Simulation summary

Crystal & Space group & Case & Theory & Remark & Result \\
\hline
ScTiFe$_2$ & P4/mmm, No. 123 & - & r2SCAN+SOC & - & average DOS within approximately ±0.2 eV of the Fermi level 0.743 states/eV per atom; largest atomic spin magnetic moment 0.352 Bohr magnetons; magnitude of the largest atomic orbital magnetic moment 0.015 Bohr magnetons \\
Au$_2$GaSn$_2$ & Cmc2$_1$, No. 36 & under uniaxial strain of -1.2% in the [010] direction & HSE06 & - & average DOS within approximately ±0.2 eV of the Fermi level 0.219 states/eV per atom; E(ε) − E(0) 0.685 meV atom⁻¹; applied uniaxial stress (σ > 0 for tension) -0.766 GPa \\
ZrMnPd6 & P4/mmm & - & HSE06 & - & average DOS within approximately ±0.2 eV of the Fermi level 0.378 states/eV per atom; spin polarisation near the Fermi level -6.45 %; largest atomic spin magnetic moment 4.475 Bohr magnetons \\
ZnRhSi2 & P4/nmm & +4.5% uniaxial strain along [010], other dimensions held & mBEEF & - & average DOS within approximately ±0.2 eV of the Fermi level 0.300 states/eV per atom \\
ZrTa$_2$Ti$_3$Sn$_3$ & Amm2, No. 38 & in the unit cell of Hf$_2$ZrTi$_3$Sn$_3$ & HISS & - & average DOS within approximately ±0.2 eV of the Fermi level 0.343 states/eV per atom \\
B2 NiMn & Pm-3m & +1% uniaxial strain along [001] & v2-sregTM & - & average DOS within approximately ±0.2 eV of the Fermi level 0.746 states/eV per atom; average band velocity magnitude at E$_F$ 3.172 10⁵ m/s; spin polarisation near the Fermi level -61.95 %; largest atomic spin magnetic moment 3.531 Bohr magnetons \\
WNi2 & I4/mmm & on the lattice of NbNi2 & MS-PBEl & - & average DOS within approximately ±0.2 eV of the Fermi level 0.566 states/eV per atom; average band velocity magnitude at E$_F$ 1.783 10⁵ m/s \\
WIr$_2$Co & Ama2, No. 40 & - & WC & - & average DOS within approximately ±0.2 eV of the Fermi level 0.708 states/eV per atom; spin polarisation near the Fermi level 0.90 %; largest atomic spin magnetic moment 0.446 Bohr magnetons \\
SrCuSn & P6$_3$/mmc, No. 194 & - & rev-vdW-DF2 & - & average DOS within approximately ±0.2 eV of the Fermi level 0.897 states/eV per atom \\
InTiPt$_6$ & P4/mmm, No. 123 & - & r2SCAN & - & average DOS within approximately ±0.2 eV of the Fermi level 0.516 states/eV per atom \\
Tm$_2$O$_2$Se & P$\bar{3}$m1, No. 164 & in the unit cell of Tm$_2$O$_2$S & PBEsol & - & average DOS within approximately ±0.2 eV of the Fermi level 2.929 states/eV per atom; spin polarisation near the Fermi level -95.58 %; largest atomic spin magnetic moment 1.744 Bohr magnetons \\
Sc$_4$C$_2$SbAs & P$\bar{6}$m2, No. 187 & ε$_{biax}$ = +0.5% in the (11$\bar{2}$0) plane & PBEsol & - & average DOS within approximately ±0.2 eV of the Fermi level 0.293 states/eV per atom; E(ε) − E(0) 0.488 meV atom⁻¹; mean in-plane stress (negative in compression) 1.031 GPa \\
MgLa2CoO6 & R-3 & +1.6% uniaxial strain along [0001], other dimensions held & optB86b-vdW & - & average DOS within approximately ±0.2 eV of the Fermi level 0.571 states/eV per atom; spin polarisation near the Fermi level -99.80 %; largest atomic spin magnetic moment 0.738 Bohr magnetons \\
Cu$_5$SnSi & P4/mmm, No. 123 & - & HSE06 & - & average DOS within approximately ±0.2 eV of the Fermi level 0.224 states/eV per atom \\
La$_2$Au$_4$AgSn$_3$ & P$\bar{4}$m2, No. 115 & - & PBEsol & - & average DOS within approximately ±0.2 eV of the Fermi level 0.524 states/eV per atom \\
YZnIn & P$\bar{6}$m2, No. 187 & - & PBEsol & - & average DOS within approximately ±0.2 eV of the Fermi level 0.622 states/eV per atom; average band velocity magnitude at E$_F$ 5.135 10⁵ m/s; ΔE (vs. C2/m phase) -1.00 meV atom⁻¹ \\
Bi$_3$O & P6$_3$/mcm, No. 193 & - & TM & doubtful & average DOS within approximately ±0.2 eV of the Fermi level 0.299 states/eV per atom \\
Ti$_2$TaW$_6$ & C2/m, No. 12 & - & PBEsol & - & average DOS within approximately ±0.2 eV of the Fermi level 0.812 states/eV per atom; Voigt–Reuss–Hill shear modulus 90.38 GPa; modulus of elasticity (Hill average) 242.6 GPa; Poisson's ratio ν$_H$ in the Hill approximation 0.342; polycrystalline longitudinal elastic wave velocity v$_l$ 4.829 km s⁻¹; polycrystalline transverse sound velocity 2.367 km s⁻¹ \\
Zr5Cu2Zn & I4/mmm & - & SCAN+rVV10 & - & average DOS within approximately ±0.2 eV of the Fermi level 0.908 states/eV per atom \\
NiMo & Pm$\bar{3}$m, No. 221 & - & LDA & - & average DOS within approximately ±0.2 eV of the Fermi level 1.509 states/eV per atom; average band velocity magnitude at E$_F$ 3.456 10⁵ m/s \\
UCuP2 & P4/nmm & - & PBEsol & - & average DOS within approximately ±0.2 eV of the Fermi level 1.407 states/eV per atom; spin polarisation near the Fermi level 75.28 %; Voigt–Reuss–Hill shear modulus 63.90 GPa; modulus of elasticity (Hill average) 165.7 GPa; C$_{11}$ 231.7 GPa; C$_{12}$ 79.94 GPa \\
TaWN$_2$ & P$\bar{6}$m2, No. 187 & ε$_{biax}$ = -3.6% in the (0001) plane & LDA (VWN) & - & average DOS within approximately ±0.2 eV of the Fermi level 0.363 states/eV per atom; average band velocity magnitude at E$_F$ 6.338 10⁵ m/s \\
CuZn$_5$ & Cmmm, No. 65 & - & r2SCAN & - & average DOS within approximately ±0.2 eV of the Fermi level 0.281 states/eV per atom \\
Al$_3$Cu$_4$ & I4/mmm, No. 139 & - & PBEsol+SOC & - & average DOS within approximately ±0.2 eV of the Fermi level 0.197 states/eV per atom \\